Simulation summary

We ran r2SCAN+rVV10 on a C atom (in C3H7Cl2Si; bonded to 2 H and 2 C) of reacted Si(nPr)Cl3 (split into C3H7Cl2Si (on Ti) and Cl (on Ti)) on bare TiN(100) (coverage 0.86 per nm²) (remark: other products may be lower) and found that its C–H bond length is 1.09 angstrom, its minimum C–C bond length is 1.53 angstrom, its longest C–C bond is 1.54 angstrom and its vertical position with respect to the top non-H surface atom prior to adsorption is 4.4 angstrom.